Calculated properties

Sn2BiSbSe5 (Cm, #8), (010) slab, 5.8 Å thick film
functional: DFT (r2SCAN)
γ_surf: 0.08 J m-2

Zr2AuZn (P4/mmm, #123), (110) slab, 4.4 Å thick film
functional: DFT (PBEsol)
γ_surf: 1.71 J m-2

AuAg8 (I4/mmm, #139), (100) slab, 4.3 Å thick film
functional: DFT (r2SCAN)
γ_surf: 1.07 J m-2

Y6RuRh5 (Cmmm, #65), (010) slab, 7.2 Å thick film
functional: DFT (r2SCAN)
γ_surf: 1.47 J m-2

Ca2Ta2O7 (C2/m, #12), (110) slab, 10.9 Å thick film
functional: DFT (r2SCAN)
γ_surf: 0.84 J m-2

MgLa2Zn (Fm-3m, #225), (110) slab, 5.4 Å thick film
functional: DFT (r2SCAN)
γ_surf: 0.83 J m-2

C40 VSi2 (P6_422, #181), (11-20) slab, 5.3 Å thick film
functional: PET-OMat-S (machine-learned potential)
γ_surf: 2.12 J m-2

MgPd6Ag5 (Cmmm, #65), (010) slab, 12.0 Å thick film
functional: MS0
remark: doubtful: it includes the strain energy of another functional's geometry
γ_surf: 1.27 J m-2